1. C₇H₈O₅ (C2/c): r²SCAN+rVV10 shifted to the HSE06 gap long-wavelength refractive index 1.62, ε_∞ 2.62, RI at 589 nm 1.63, optical anisotropy Δn in the long-wavelength limit 0.149, birefringence at a wavelength of 589 nm 0.157, Abbe number V_d 55
2. SrLaAg2 (Fm-3m): r²SCAN enthalpy of formation -0.24 eV per atom
3. NbRu₂Zn (P4/mmm): r²SCAN mean atomic volume 14.6 Å^3/atom
4. C₂MgO₆Ra (R-3m): r²SCAN calculated lowest direct bandgap 4.93 eV, calculated E_g (with SOC) 4.85 eV
5. Hf3Mn2Zn (P4/mmm): r²SCAN average Bader volume of Hf 16.5 Å³, average Bader volume of Mn 18.5 Å³, average Bader volume of Zn 19.3 Å³
6. Ba2Pd4BiSb3 (P-4m2): r²SCAN+rVV10 D_calc 8.60 g/cm^3
7. BiCsO₂ (C2/c): HSE06 calculated lowest direct bandgap 3.40 eV, calculated E_g (with SOC) 3.32 eV, calculated minimum vertical band gap in the presence of SOC 3.33 eV
8. CaCdF₆Na₂ (P2₁/c): r²SCAN energy spacing of the two uppermost valence bands 0.00 eV